| crystal | space group | functional | remark | E_form [eV per atom] |
|---|---|---|---|---|
| Zr2IrGa3 | R-3m | hybrid DFT (HSE06) | doubtful: it includes the strain energy of another functional's geometry | -0.7 |
| magnesium titanium bromide MgTiBr6 | R-3 | DFT (PBEsol) | - | -1.4 |
| Sb1 Se2 Sn1 | P2_1/m | DFT (LDA) | doubtful: it includes the strain energy of another functional's geometry | -0.3 |
| Ag1 Al3 Cu1 Y3 Zn1 | P-6 | DFT (PBEsol) | - | -0.5 |
| tantalum niobium tin oxide Ta3NbSn2O12 | P1 | DFT (PBEsol) | - | -2.5 |
| intermetallic Ca3Ag2In | P4/mmm | hybrid DFT (HSE06) | - | -0.3 |
| gold copper germanide Au4Cu4Ge | I4/mmm | hybrid DFT (HSE06) | - | 0.0 |
| As4 B1 Ga2 In1 | P-4m2 | MS1 | - | -0.1 |